Calculated properties

DFT (r2SCAN) gives Ar bound to the Ni vacancy in Ni3Si (Pm-3m) (Ar coordinated by 11 Ni and 1 Si, one Si displaced from its lattice site onto the Ni sublattice) (remark: not checked against measurements; the lowest interstitial has a host atom off its site, which may take a high barrier to reach; in the undisturbed crystal it would dissolve less, bind to vacancies more strongly and perhaps move faster; the small cell strains the interstitial, raising its energy) an interstitial Ar–vacancy binding energy without zero-point correction (positive = attractive) of 4.67 eV and an E_bind(Ar_i–vacancy) incl. ZPE (attraction positive) of 4.67 eV.
r²SCAN+rVV10 on rescaled r²SCAN geometries predicts that Ar bound to the N vacancy in TaN (P-6m2) (Ar with 6 Ta and 8 N neighbors) (remark: not checked against measurements; the small cell strains the interstitial, raising its energy; a lower, broken-up form of the interstitial isn't counted) has an interstitial Ar–vacancy binding energy without zero-point correction (positive = attractive) of 7.89 eV and an energy released when the vacancy captures an interstitial Ar atom (positive if exothermic, with r²SCAN zero-point correction) of 7.89 eV.
r²SCAN+rVV10 on rescaled r²SCAN geometries gives Ar trapped at a vacancy of Ti in Ti2AlC (P63/mmc) (Ar next to 5 Ti and 7 Al, one Al atom moved from its own site to a site of Ti) (remark: not checked against measurements; the lone vacancy reconstructs, with one Al atom moved from its own site to a site of Ti) an interstitial Ar–vacancy binding energy without zero-point correction (positive = attractive) of 3.89 eV and an energy released when the vacancy captures an interstitial Ar atom (positive if exothermic, with r²SCAN zero-point correction) of 3.90 eV.
RPBE on rescaled r²SCAN geometries predicts that Ar bound to the Al vacancy in Ni2Al3 (P-3m1) (lowest among the symmetry-inequivalent Al sites, Ar coordinated by 5 Al + 2 Ni, host Ni relaxed off ideal positions) (remark: not checked against measurements; includes the vacancy's move to another kind of site) has an interstitial Ar–vacancy binding energy without zero-point correction (positive = attractive) of 3.12 eV and an energy released when the vacancy captures an interstitial Ar atom (positive if exothermic, with r²SCAN zero-point correction) of 3.13 eV.